Simulation summary

crystal  system  functional  remark  final-state relaxation term in BE(O 1s) − BE(substrate O 1s) [eV]
hydroxylated wurtzite ZnO(0001) (5.6 bridging OH/nm²)  surface O atom (bonded to H and 2 Zn; accepting an H bond from O; 0.1 Å above the adsorbate-free surface's top heavy atom) beside the adsorbed product of the step O-H* + Ta(NMe2)5 → O-Ta(NMe2)4* + HNMe2, coverage 0.92 per nm²  r2SCAN ΔSCF on r2SCAN+rVV10 geometries  its lab check passed, but had no case like this; the slab has an unscreened polarization field; the product may have lower forms  0.93